Calculations on cubic Cd3MnTe4 [P-43m] with PBEsol (remark: not the ground state) yield a hole mass (harmonic mean over directions) of 0.137 m_e, a shear modulus (Hill average) of 13.26 GPa, a Young's modulus (Hill average) of 36.00 GPa, a highest zone-centre vibration of the computed cell of 189.2 cm⁻¹, a largest spin moment on one atom of 4.285 μB and an energy of mixing from CdTe and MnTe in the F-43m structure of -16.91 meV/atom.
With r2SCAN+D3(BJ), we obtain for orthorhombic TiZrNa2RbCsO6 [Amm2] (remark: doubtful) a hole mass (harmonic mean over directions) of 1.649 m_e.
Calculations on SrGa2Se4 [I422] with PBEsol yield a hole mass (harmonic mean over directions) of 0.668 m_e, a shear modulus (Hill average) of 20.89 GPa, a Young's modulus (Hill average) of 51.99 GPa, an elastic constant C11 of 51.04 GPa, an elastic constant C12 of 22.34 GPa and an elastic constant C13 of 18.11 GPa.
Calculations on cubic AlLiRb2Cl6 [Fm-3m] with mTASK (remark: doubtful) yield a hole mass (harmonic mean over directions) of 1.618 m_e.
Calculations on monoclinic SiGe3N4 [Pm] with LDA yield a hole mass (harmonic mean over directions) of 0.334 m_e.
Calculations on tetragonal LiAg2AsSe4 [I-4] with r²SCAN yield a hole mass (harmonic mean over directions) of 0.396 m_e.
Calculations on rhombohedral Pb2ScNaO6 [R3] with MS2 (remark: doubtful) yield a hole mass (harmonic mean over directions) of 3.058 m_e.
Calculations on monoclinic PbBa2SrTeSe3 [Pm] with PBEsol (remark: doubtful) yield a hole mass (harmonic mean over directions) of 0.692 m_e.
Calculations on SnGe4Si [P3m1] with MGGAC yield a hole mass (harmonic mean over directions) of 0.152 m_e.
Calculations on rhombohedral Pb3Cl3IBr2 [R3] with r2SCAN+rVV10 yield a hole mass (harmonic mean over directions) of 0.957 m_e, a highest zone-centre vibration of the computed cell of 162.1 cm⁻¹ and an energy of mixing from PbClI and PbClBr in the P3m1 structure of 2.449 meV/atom.
With rVV10+SOC, we obtain for trigonal NiSn2F6 [P-3] a hole mass (harmonic mean over directions) of 2.971 m_e, a largest spin moment on one atom of 1.666 μB and a largest orbital moment on one atom, in size of 0.147 μB.
Calculations on monoclinic Bi2Rh2SeS [P2_1] with AM05 (remark: doubtful: the gap is so narrow that the bands may be inverted) yield a hole mass (harmonic mean over directions) of 0.324 m_e.